DFT results

Task: estimate the rev-vdW-DF2 result for an adlayer of cod on Al-terminated θ-CuAl2(001) (1.46 nm² cell, cod: 1,5-cyclooctadiene).
Answer: surface work function at 0.7 adsorbates/nm² 4.06 eV, mean net charge per adsorbate from Bader analysis, coverage 0.7 per nm² -1.34 e and surface work function at 2.7 adsorbates/nm² 4.12 eV

Q: What does r²SCAN give for an unsupported Ø 0.43 nm nanowire with [100] axial orientation, made of Rh [Fm-3m] (4 atoms per unit cell) (remark: this method missed its lab check on elements' work functions; magnetic here, unlike the bulk, perhaps spuriously)?
A: The Φ is 4.03 eV.

Task: estimate the rev-vdW-DF2 result for an adlayer of CHC on the Si-terminated (111) surface of NiSi2 (periodic surface cell of 1.15 square nanometres) (remark: the surface itself rearranges; lies above a mixture of thinner and denser layers in rev-vdW-DF2).
Answer: surface work function at 2.6 adsorbates/nm² 4.37 eV, mean net charge per adsorbate from Bader analysis, coverage 2.6 per nm² -1.96 e, surface work function at 3.5 adsorbates/nm² 4.37 eV, mean net charge per adsorbate from Bader analysis, coverage 3.5 per nm² -2.03 e, surface work function at 9.5 adsorbates/nm² 3.54 eV and mean net charge per adsorbate from Bader analysis, coverage 9.5 per nm² -1.28 e

Task: estimate the rev-vdW-DF2 result for Al(CH3) adlayer on the Ni(111) surface (periodic surface cell of 0.85 square nanometres).
Answer: surface work function at 1.2 adsorbates/nm² 4.85 eV, mean net charge per adsorbate from Bader analysis, coverage 1.2 per nm² 1.15 e, surface work function at 3.5 adsorbates/nm² 4.48 eV, mean net charge per adsorbate from Bader analysis, coverage 3.5 per nm² 1.14 e, surface work function at 4.7 adsorbates/nm² 4.39 eV and mean net charge per adsorbate from Bader analysis, coverage 4.7 per nm² 1.13 e

Q: What does rev-vdW-DF2 give for CH adlayer on the Pt(111) surface (periodic surface cell of 1.29 square nanometres)?
A: The surface work function at 7.0 adsorbates/nm² is 4.26 eV, the mean net charge per adsorbate from Bader analysis, coverage 7.0 per nm² is -0.17 e, the surface work function at 14.8 adsorbates/nm² is 2.99 eV and the mean net charge per adsorbate from Bader analysis, coverage 14.8 per nm² is -0.21 e.

Q: What does r2SCAN+rVV10 give for one Sn atom on free-standing pristine graphene (where it lands, in a periodic sheet of 72 atoms)?
A: The E_vac − EF on the atom's side is 4.07 eV.

Q: What does rev-vdW-DF2 give for NO on CoSi(100) with mixed Co/Si termination (periodic surface cell of 1.17 square nanometres)?
A: The surface work function at 6.8 adsorbates/nm² is 5.14 eV, the mean net charge per adsorbate from Bader analysis, coverage 6.8 per nm² is -0.60 e, the surface work function at 8.5 adsorbates/nm² is 5.36 eV, the mean net charge per adsorbate from Bader analysis, coverage 8.5 per nm² is -0.63 e, the surface work function at 13.7 adsorbates/nm² is 6.18 eV and the mean net charge per adsorbate from Bader analysis, coverage 13.7 per nm² is -0.57 e.

Q: What does r2SCAN+rVV10 give for an inhibitor layer of methoxytrimethylsilane (bound by SiMe3(OMe) → SiC4H11O* + ½ H2) on bare (100) face of TiN (0.6 molecules per nm² in a 1.78 nm² surface cell) (remark: its electronic state is in doubt; this layer may not form)?
A: The workfunction is 2.79 eV.

Task: estimate the rev-vdW-DF2//r2SCAN+rVV10 result for Cu(110) slab, initially bare, with F surface coverage of 5.6 atoms per square nanometre (in-plane supercell area: 0.72 nm2) (remark: r2SCAN+rVV10 missed its lab check on level shifts).
Answer: electron work function 6.58 eV and modification-induced work function change, ΔΦ 1.85 eV

Q: What does r2SCAN+rVV10 give for 1T-TiS2 monolayer, free-standing, with adjacent upper-face and lower-face S vacancies at minimum separation and one Sb atom (adsorption configuration, supercell of 46 atoms excluding the adatom)?
A: The E_vac − EF on the atom's side is 5.50 eV.

Task: estimate the rev-vdW-DF2 result for CO on Al3Sc(111) with mixed Al/Sc termination (periodic surface cell of 1.16 square nanometres).
Answer: surface work function at 8.6 adsorbates/nm² 5.68 eV, mean net charge per adsorbate from Bader analysis, coverage 8.6 per nm² -0.53 e, surface work function at 10.3 adsorbates/nm² 5.71 eV and mean net charge per adsorbate from Bader analysis, coverage 10.3 per nm² -0.53 e

Task: estimate the r2SCAN+rVV10 result for a fully strained (unrelaxed in-plane) epitaxial Pt layer on Ta(100) (3 ML coverage).
Answer: electron work function 5.37 eV, d_min between first-ML atoms and substrate Ta 2.66 Å, first-layer Bader charge per atom -0.92 e, top-layer spin magnetic moment per atom (Hirshfeld, absolute value) 0.00 μB and top-layer d-band centroid relative to the Fermi energy -2.19 eV